| crystal | space group | system | theory | remark | result |
|---|---|---|---|---|---|
| GaRbCs₂F₆ | Fm3̄m, no. 225 | (110) surface, 9.7 Å thick film | HSE06 | - | average distance from each atom to its closest neighbor 2.207 Å; film thickness (nucleus to nucleus) 8.875 Å; shortest interatomic distance 1.862 Å |
| SnGeSe3 | P21/c | neutral Ge vacancy, 40-atom cell | r2SCAN+rVV10 | - | average nearest-neighbor outward relaxation at the defect site 0.068 Å; largest displacement of a host atom 1.289 Å |
| Sn₃CdSe₄ | P4/mmm, no. 123 | Ge at the Sn position (site 2 of 2), 1 out of 12 | r²SCAN | doubtful: the cells may differ in a second way, such as a distortion that only some of them made, so their differences needn't come from the stated change | average DOS within approximately ±0.4 eV of the Fermi level 0.045 states/eV per atom |
| TiK₃Cl₆ | R3̄, no. 148 | - | r²SCAN | - | net spin moment 0.1 μ_B/atom |
| Al₂GaP₃ | Pm, no. 6 | Si at the P position (site 4 of 6), 1 out of 12 | r2SCAN+D3(BJ) | - | theoretical maximum gap around the Fermi energy 1.300 eV; theoretical gap between the highest occupied and lowest unoccupied levels 0.000 eV |
| Hf2ZrTiSe8 | - | Cl substituting for Se (site 2 of 4) in a sheet, 1 in 16 | LDA | - | workfunction 5.4 eV |
| Pt₄Co₂Cu₃ | C2/m, no. 12 | - | r²SCAN | - | net spin moment 0.6 μ_B/atom |
| ordered GaTe₀.₃₇₅Se₀.₆₂₅ | P3m1, no. 156 | P at the Se position (site 5 of 5), dopant: P, 20% | r2SCAN+D3(BJ) | - | a-axis length 3.874 Å; lattice parameter c 32.12 Å; mean distance between the dopant and its 3 nearest neighbours 2.324 Å; relative change in mean atomic volume -2.180 % |
| WTaSi₄ | C2/m, no. 12 | neutral B interstitial, cell size N_atoms = 36 | r²SCAN | - | average DOS within approximately ±0.4 eV of the Fermi level 0.194 states/eV per atom |
| GaNi₂Sc | Fm3̄m, no. 225 | neutral vacancy on the Sc sublattice, pure-element reservoirs, 32-atom supercell | GGA-PBEsol | - | E_form 3.1 eV |
| OsAgKCl₆ | P312, no. 149 | Se at the Cl position, 1 out of 18 | HSE06 | - | theoretical maximum gap around the Fermi energy 1.333 eV; theoretical gap between the highest occupied and lowest unoccupied levels 1.100 eV; net spin magnetization integrated over the cell 5 Bohr magnetons; maximum local spin moment 1.370 Bohr magnetons |
| Nb2CrFe3 | P63/mmc | Hf substituting for Nb, 1 in 12 | GGA-PBEsol | - | average DOS within approximately ±0.4 eV of the Fermi level 1.343 states/eV per atom; degree of spin polarisation around E_F -11.54 %; net spin magnetization integrated over the cell 10.71 Bohr magnetons; maximum local spin moment 0.871 Bohr magnetons |